First-principles data

Ru₅V₂W (space group No. 42)
functional: r2SCAN
calculated band gap: 0.00 eV

InLaY₂ (space group No. 25)
functional: r2SCAN
density of states within about 0.2 eV of the Fermi level: 1.275 states/eV per atom
mean Fermi velocity: 2.412 10⁵ m/s
shear modulus (Hill average): 21.77 GPa
Young's modulus (Hill average): 55.88 GPa
Drude plasma energy (mean over directions): 3.150 eV
resistivity times mean free path, ρλ (mean over directions): 15.22 10⁻¹⁶ Ω m²